Relaxed structures from a DFT study of Ni(CH3C(CH2)CH3)Cl adsorbed on Al-terminated Ni2Al3(10-11)

They can include metastable forms and reference structures, such as a clean host or a free molecule. Learned potentials proposed many of the starting structures, and made any amorphous part.

A slab (Al60C4ClH8Ni31), relaxed in rev-vdW-DF2 with the first 50 atoms held:
104
Lattice="11.7163 0 0 -5.5533 10.3166 0 0 0 27.5" pbc="T T F"
Al 5.361 1.13 6
Al 1.908 3.193 6
Al -1.546 5.256 6
Al 6.716 7.32 6
Al 3.262 9.383 6
Al 2.685 0.572 6.108
Al 8.154 1.882 6.054
Al -0.769 2.635 6.108
Al 4.7 3.946 6.054
Al 7.493 4.698 6.108
Al 1.246 6.009 6.054
Al 4.039 6.762 6.108
Al -2.208 8.072 6.054
Al 0.585 8.825 6.108
Al 6.055 10.136 6.054
Ni 9.837 0.777 7.418
Ni 6.383 2.841 7.418
Ni 2.929 4.904 7.418
Ni -0.524 6.967 7.418
Ni -3.978 9.031 7.418
Ni 7.162 0.221 7.528
Ni 3.708 2.284 7.528
Ni 0.254 4.348 7.528
Ni -3.2 6.411 7.528
Ni 5.063 8.474 7.528
Al 2.598 0.427 8.839
Al -0.856 2.49 8.839
Al 7.407 4.553 8.839
Al 3.953 6.617 8.839
Al 0.499 8.68 8.839
Al 5.391 1.179 8.892
Al 8.184 1.932 8.946
Al 1.937 3.243 8.892
Al 4.73 3.995 8.946
Al -1.517 5.306 8.892
Al 1.276 6.059 8.946
Al 6.746 7.369 8.892
Al -2.178 8.122 8.946
Al 3.292 9.433 8.892
Al 6.085 10.185 8.946
Ni 7.074 0.074 10.257
Ni 3.62 2.138 10.257
Ni 0.166 4.201 10.257
Ni -3.287 6.264 10.257
Ni 4.975 8.328 10.257
Ni 0.945 1.582 10.366
Ni 9.207 3.645 10.366
Ni 5.753 5.708 10.366
Ni 2.299 7.771 10.366
Ni -1.155 9.835 10.366
Al 8.103 1.796 11.635
Al 4.646 3.867 11.641
Al -2.251 7.987 11.64
Al 6.004 10.05 11.634
Al 2.611 0.448 11.711
Al -0.835 2.525 11.726
Al 7.419 4.574 11.711
Al 1.186 5.909 11.682
Al 3.964 6.631 11.704
Al 0.506 8.696 11.704
Al 5.414 1.219 11.77
Al 1.974 3.276 11.775
Al -1.505 5.354 11.777
Al 6.769 7.408 11.77
Al 3.314 9.47 11.77
Ni 0.824 1.391 13.183
Ni 9.098 3.448 13.185
Ni 5.658 5.519 13.197
Ni 2.193 7.592 13.198
Ni -1.276 9.66 13.197
Ni 9.88 0.849 13.269
Ni 6.414 2.933 13.267
Ni 2.966 5.01 13.261
Ni -0.448 7.048 13.261
Ni -3.91 9.101 13.267
Al 7.963 1.598 14.398
Al 4.494 3.684 14.411
Al -2.339 7.764 14.411
Al 5.895 9.831 14.396
Al 2.697 0.669 14.465
Al 5.317 1.129 14.474
Al -0.783 2.609 14.522
Al 1.814 3.234 14.466
Al 7.574 4.756 14.465
Al -1.463 5.191 14.47
Al 4.099 6.822 14.455
Al 6.737 7.28 14.474
Al 0.61 8.905 14.455
Al 3.247 9.358 14.481
Al 1.168 5.877 14.617
Ni 0.12 4.109 16.09
H -0.295 1.547 16.894
H 9.827 2.479 16.923
Cl 1.22 5.977 16.917
C -0.797 2.515 17.033
C -0.26 3.404 17.99
H 1.684 2.431 18.061
H -2.061 4.614 18.129
C 1.035 3.064 18.685
C -1.174 4.353 18.725
H 1.595 3.969 18.962
H -0.655 5.281 19.003
H 0.819 2.513 19.619
H -1.523 3.877 19.661

A slab (Al60C4ClH8Ni31), relaxed in rev-vdW-DF2 with the first 50 atoms held:
104
Lattice="11.7163 0 0 -5.5533 10.3166 0 0 0 27.5" pbc="T T F"
Al 5.361 1.13 6
Al 1.908 3.193 6
Al -1.546 5.256 6
Al 6.716 7.32 6
Al 3.262 9.383 6
Al 2.685 0.572 6.108
Al 8.154 1.882 6.054
Al -0.769 2.635 6.108
Al 4.7 3.946 6.054
Al 7.493 4.698 6.108
Al 1.246 6.009 6.054
Al 4.039 6.762 6.108
Al -2.208 8.072 6.054
Al 0.585 8.825 6.108
Al 6.055 10.136 6.054
Ni 9.837 0.777 7.418
Ni 6.383 2.841 7.418
Ni 2.929 4.904 7.418
Ni -0.524 6.967 7.418
Ni -3.978 9.031 7.418
Ni 7.162 0.221 7.528
Ni 3.708 2.284 7.528
Ni 0.254 4.348 7.528
Ni -3.2 6.411 7.528
Ni 5.063 8.474 7.528
Al 2.598 0.427 8.839
Al -0.856 2.49 8.839
Al 7.407 4.553 8.839
Al 3.953 6.617 8.839
Al 0.499 8.68 8.839
Al 5.391 1.179 8.892
Al 8.184 1.932 8.946
Al 1.937 3.243 8.892
Al 4.73 3.995 8.946
Al -1.517 5.306 8.892
Al 1.276 6.059 8.946
Al 6.746 7.369 8.892
Al -2.178 8.122 8.946
Al 3.292 9.433 8.892
Al 6.085 10.185 8.946
Ni 7.074 0.074 10.257
Ni 3.62 2.138 10.257
Ni 0.166 4.201 10.257
Ni -3.287 6.264 10.257
Ni 4.975 8.328 10.257
Ni 0.945 1.582 10.366
Ni 9.207 3.645 10.366
Ni 5.753 5.708 10.366
Ni 2.299 7.771 10.366
Ni -1.155 9.835 10.366
Al 8.101 1.801 11.633
Al 1.2 5.925 11.636
Al -2.261 7.989 11.637
Al 6.006 10.049 11.637
Al 2.628 0.475 11.748
Al -0.843 2.505 11.707
Al 4.643 3.849 11.661
Al 7.418 4.571 11.699
Al 3.967 6.643 11.713
Al 0.505 8.697 11.707
Al 5.422 1.201 11.81
Al 1.941 3.282 11.802
Al -1.492 5.345 11.77
Al 6.769 7.408 11.757
Al 3.313 9.473 11.768
Ni 0.838 1.384 13.188
Ni 6.441 2.939 13.232
Ni 9.108 3.454 13.192
Ni 2.986 4.995 13.238
Ni 5.645 5.527 13.212
Ni 2.18 7.596 13.193
Ni -3.933 9.107 13.227
Ni -1.28 9.645 13.195
Ni 9.874 0.86 13.266
Ni -0.467 7.041 13.269
Al 7.952 1.6 14.399
Al -0.698 2.695 14.447
Al 7.548 4.759 14.447
Al 1.102 5.708 14.409
Al -2.369 7.798 14.414
Al 0.609 8.925 14.447
Al 5.899 9.88 14.417
Al 5.282 1.155 14.545
Al 1.959 3.138 14.532
Al 4.578 3.736 14.49
Al -1.538 5.226 14.472
Al 4.054 6.813 14.479
Al 6.699 7.315 14.459
Al 3.247 9.364 14.47
Al 2.653 0.517 14.626
Ni 3.671 2.249 16.012
Cl 2.353 0.103 16.833
H 6.678 3.297 17.107
H 5.566 4.702 17.091
H 3.185 4.393 17.504
C 5.84 3.785 17.636
C 3.361 3.337 17.727
C 4.669 2.853 17.822
H 5.811 1.031 18.12
H 2.536 2.805 18.21
C 5.001 1.603 18.6
H 6.227 4.093 18.625
H 4.135 0.942 18.723
H 5.362 1.892 19.605

A slab (Al60C4ClH8Ni31), relaxed in rev-vdW-DF2 with the first 50 atoms held:
104
Lattice="11.7163 0 0 -5.5533 10.3166 0 0 0 27.5" pbc="T T F"
Al 5.361 1.13 6
Al 1.908 3.193 6
Al -1.546 5.256 6
Al 6.716 7.32 6
Al 3.262 9.383 6
Al 2.685 0.572 6.108
Al 8.154 1.882 6.054
Al -0.769 2.635 6.108
Al 4.7 3.946 6.054
Al 7.493 4.698 6.108
Al 1.246 6.009 6.054
Al 4.039 6.762 6.108
Al -2.208 8.072 6.054
Al 0.585 8.825 6.108
Al 6.055 10.136 6.054
Ni 9.837 0.777 7.418
Ni 6.383 2.841 7.418
Ni 2.929 4.904 7.418
Ni -0.524 6.967 7.418
Ni -3.978 9.031 7.418
Ni 7.162 0.221 7.528
Ni 3.708 2.284 7.528
Ni 0.254 4.348 7.528
Ni -3.2 6.411 7.528
Ni 5.063 8.474 7.528
Al 2.598 0.427 8.839
Al -0.856 2.49 8.839
Al 7.407 4.553 8.839
Al 3.953 6.617 8.839
Al 0.499 8.68 8.839
Al 5.391 1.179 8.892
Al 8.184 1.932 8.946
Al 1.937 3.243 8.892
Al 4.73 3.995 8.946
Al -1.517 5.306 8.892
Al 1.276 6.059 8.946
Al 6.746 7.369 8.892
Al -2.178 8.122 8.946
Al 3.292 9.433 8.892
Al 6.085 10.185 8.946
Ni 7.074 0.074 10.257
Ni 3.62 2.138 10.257
Ni 0.166 4.201 10.257
Ni -3.287 6.264 10.257
Ni 4.975 8.328 10.257
Ni 0.945 1.582 10.366
Ni 9.207 3.645 10.366
Ni 5.753 5.708 10.366
Ni 2.299 7.771 10.366
Ni -1.155 9.835 10.366
Al 8.1 1.796 11.634
Al 4.638 3.868 11.64
Al -2.245 7.981 11.64
Al 6.005 10.047 11.641
Al 2.609 0.441 11.702
Al -0.836 2.522 11.722
Al 7.413 4.57 11.7
Al 1.181 5.903 11.688
Al 3.963 6.633 11.703
Al 0.508 8.696 11.703
Al 5.411 1.221 11.77
Al 1.968 3.268 11.803
Al -1.51 5.342 11.81
Al 6.774 7.408 11.768
Al 3.316 9.471 11.763
Ni 0.834 1.394 13.177
Ni 9.089 3.452 13.168
Ni 5.657 5.525 13.192
Ni 2.19 7.588 13.188
Ni -1.272 9.662 13.192
Ni 9.882 0.852 13.269
Ni 6.417 2.933 13.266
Ni 2.97 5.011 13.252
Ni -0.45 7.054 13.252
Ni -3.913 9.104 13.268
Al 2.71 0.672 14.448
Al 7.976 1.612 14.404
Al 4.499 3.685 14.405
Al 7.571 4.771 14.444
Al -2.341 7.767 14.405
Al 5.907 9.863 14.418
Al 5.33 1.125 14.472
Al -0.77 2.642 14.493
Al 1.832 3.23 14.535
Al -1.481 5.201 14.543
Al 4.082 6.809 14.461
Al 6.721 7.295 14.468
Al 0.607 8.887 14.461
Al 3.25 9.356 14.464
Al 1.16 5.872 14.644
Ni 0.127 4.12 16.027
Cl 1.387 6.232 16.868
H 9.965 1.628 17.061
H 8.822 3.011 17.065
H 0.614 1.984 17.536
C 9.662 2.538 17.604
C 0.412 3.037 17.752
C -0.907 3.496 17.811
H -2.097 5.29 18.08
H 1.214 3.583 18.256
H 9.267 2.219 18.587
C -1.284 4.739 18.579
H -0.437 5.42 18.72
H -1.661 4.443 19.577

A slab (Al60C4ClH8Ni31), relaxed in rev-vdW-DF2 with the first 50 atoms held:
104
Lattice="11.7163 0 0 -5.5533 10.3166 0 0 0 27.5" pbc="T T F"
Al 5.361 1.13 6
Al 1.908 3.193 6
Al -1.546 5.256 6
Al 6.716 7.32 6
Al 3.262 9.383 6
Al 2.685 0.572 6.108
Al 8.154 1.882 6.054
Al -0.769 2.635 6.108
Al 4.7 3.946 6.054
Al 7.493 4.698 6.108
Al 1.246 6.009 6.054
Al 4.039 6.762 6.108
Al -2.208 8.072 6.054
Al 0.585 8.825 6.108
Al 6.055 10.136 6.054
Ni 9.837 0.777 7.418
Ni 6.383 2.841 7.418
Ni 2.929 4.904 7.418
Ni -0.524 6.967 7.418
Ni -3.978 9.031 7.418
Ni 7.162 0.221 7.528
Ni 3.708 2.284 7.528
Ni 0.254 4.348 7.528
Ni -3.2 6.411 7.528
Ni 5.063 8.474 7.528
Al 2.598 0.427 8.839
Al -0.856 2.49 8.839
Al 7.407 4.553 8.839
Al 3.953 6.617 8.839
Al 0.499 8.68 8.839
Al 5.391 1.179 8.892
Al 8.184 1.932 8.946
Al 1.937 3.243 8.892
Al 4.73 3.995 8.946
Al -1.517 5.306 8.892
Al 1.276 6.059 8.946
Al 6.746 7.369 8.892
Al -2.178 8.122 8.946
Al 3.292 9.433 8.892
Al 6.085 10.185 8.946
Ni 7.074 0.074 10.257
Ni 3.62 2.138 10.257
Ni 0.166 4.201 10.257
Ni -3.287 6.264 10.257
Ni 4.975 8.328 10.257
Ni 0.945 1.582 10.366
Ni 9.207 3.645 10.366
Ni 5.753 5.708 10.366
Ni 2.299 7.771 10.366
Ni -1.155 9.835 10.366
Al 4.656 3.862 11.64
Al 1.194 5.924 11.649
Al -2.26 7.993 11.637
Al 2.603 0.436 11.694
Al 8.116 1.774 11.677
Al -0.832 2.528 11.746
Al 7.409 4.564 11.697
Al 3.969 6.643 11.718
Al 0.513 8.707 11.717
Al 5.983 10.045 11.682
Al 5.413 1.227 11.762
Al 1.972 3.284 11.761
Al -1.497 5.356 11.764
Al 6.78 7.411 11.752
Al 3.312 9.464 11.801
Ni 0.848 1.415 13.169
Ni 9.102 3.488 13.155
Ni 5.633 5.518 13.189
Ni 2.19 7.593 13.187
Ni -1.269 9.644 13.186
Ni 9.906 0.84 13.279
Ni 6.461 2.918 13.296
Ni 2.981 4.988 13.271
Ni -0.481 7.06 13.273
Ni -3.946 9.135 13.273
Al 2.758 0.685 14.424
Al 5.412 1.076 14.445
Al 4.521 3.627 14.406
Al 7.554 4.829 14.426
Al 1.106 5.784 14.441
Al 6.631 7.354 14.43
Al -2.413 7.774 14.403
Al 8.073 1.72 14.541
Al 1.836 3.204 14.454
Al -1.516 5.211 14.462
Al 4.059 6.819 14.485
Al 0.63 8.881 14.484
Al 3.266 9.359 14.528
Al -0.795 2.628 14.569
Al 5.998 10.001 14.603
Ni 9.738 0.916 16.014
H 8.195 3.034 16.787
Cl 6.139 10.314 16.864
H 7.249 1.455 16.964
C 8.229 1.95 16.97
C 9.188 1.482 17.9
H -1.34 3.302 17.85
H 2.657 9.878 18.194
C 10.166 2.453 18.516
C 8.882 0.253 18.723
H -0.599 1.966 18.774
H 4.244 10.028 18.998
H 9.735 2.852 19.453
H 8.385 0.559 19.662

A slab (Al60C4ClH8Ni31), relaxed in rev-vdW-DF2 with the first 50 atoms held:
104
Lattice="11.7163 0 0 -5.5533 10.3166 0 0 0 27.5" pbc="T T F"
Al 5.361 1.13 6
Al 1.908 3.193 6
Al -1.546 5.256 6
Al 6.716 7.32 6
Al 3.262 9.383 6
Al 2.685 0.572 6.108
Al 8.154 1.882 6.054
Al -0.769 2.635 6.108
Al 4.7 3.946 6.054
Al 7.493 4.698 6.108
Al 1.246 6.009 6.054
Al 4.039 6.762 6.108
Al -2.208 8.072 6.054
Al 0.585 8.825 6.108
Al 6.055 10.136 6.054
Ni 9.837 0.777 7.418
Ni 6.383 2.841 7.418
Ni 2.929 4.904 7.418
Ni -0.524 6.967 7.418
Ni -3.978 9.031 7.418
Ni 7.162 0.221 7.528
Ni 3.708 2.284 7.528
Ni 0.254 4.348 7.528
Ni -3.2 6.411 7.528
Ni 5.063 8.474 7.528
Al 2.598 0.427 8.839
Al -0.856 2.49 8.839
Al 7.407 4.553 8.839
Al 3.953 6.617 8.839
Al 0.499 8.68 8.839
Al 5.391 1.179 8.892
Al 8.184 1.932 8.946
Al 1.937 3.243 8.892
Al 4.73 3.995 8.946
Al -1.517 5.306 8.892
Al 1.276 6.059 8.946
Al 6.746 7.369 8.892
Al -2.178 8.122 8.946
Al 3.292 9.433 8.892
Al 6.085 10.185 8.946
Ni 7.074 0.074 10.257
Ni 3.62 2.138 10.257
Ni 0.166 4.201 10.257
Ni -3.287 6.264 10.257
Ni 4.975 8.328 10.257
Ni 0.945 1.582 10.366
Ni 9.207 3.645 10.366
Ni 5.753 5.708 10.366
Ni 2.299 7.771 10.366
Ni -1.155 9.835 10.366
Al 8.098 1.805 11.644
Al -2.236 7.984 11.637
Al 2.626 0.46 11.728
Al 5.419 1.24 11.738
Al -0.839 2.52 11.714
Al 4.618 3.862 11.693
Al 7.417 4.566 11.692
Al 1.196 5.911 11.682
Al 3.965 6.664 11.747
Al 0.521 8.714 11.742
Al 3.326 9.483 11.743
Al 6.013 10.053 11.65
Al 1.957 3.287 11.77
Al -1.497 5.347 11.761
Al 6.788 7.415 11.752
Ni 5.672 5.567 13.138
Ni 9.886 0.869 13.247
Ni 0.846 1.408 13.204
Ni 9.08 3.44 13.199
Ni 2.976 4.986 13.204
Ni 2.171 7.615 13.22
Ni -1.252 9.633 13.202
Ni 6.408 2.964 13.272
Ni -0.455 7.029 13.252
Ni -3.923 9.112 13.262
Al 5.276 1.179 14.404
Al 7.935 1.561 14.408
Al 7.562 4.816 14.431
Al 6.643 7.344 14.444
Al -2.374 7.759 14.407
Al 3.282 9.347 14.421
Al 5.911 9.913 14.441
Al 2.708 0.581 14.506
Al -0.738 2.679 14.478
Al 1.944 3.168 14.483
Al -1.5 5.205 14.45
Al 4.67 3.867 14.64
Al 1.135 5.849 14.613
Al 4.009 6.709 14.59
Al 0.554 8.838 14.626
Ni 2.921 4.919 15.798
Cl 0.259 8.611 16.799
C 2.153 5.447 17.588
H 2.014 6.528 17.673
H 1.257 4.849 17.784
C 3.433 4.878 17.778
H 5.558 5.371 17.768
H 4.478 6.791 17.781
H 2.724 2.818 17.908
H 4.498 2.983 17.949
C 4.603 5.763 18.152
C 3.552 3.449 18.264
H 4.686 5.81 19.255
H 3.532 3.438 19.371
